## InGaZnO4 quenched into the amorphous state at 270 K ps⁻¹, O atom (bonded to 1 In, 1 Ga and 1 Zn; 2.77 Å from the defect) at an O vacancy (charge 0; the missing O was bonded to 1 In, 1 Ga and 2 Zn; nearest metals Ga at 1.7 Å, In at 1.8 Å, Zn at 2.5 Å, Zn at 2.6 Å and Ga at 3.4 Å)
LAK on r2SCAN geometries results
remark: such values missed their lab check; a learned potential made the glass
nuclear quadrupole coupling constant C_Q of ¹⁷O: 5.05 MHz